{"compound": "ordered Al0.5In1.5O3", "space_group": "Imm2", "method": "HSE06 hybrid DFT", "mean distance from In to its 5 nearest neighbours [Å]": 2.123}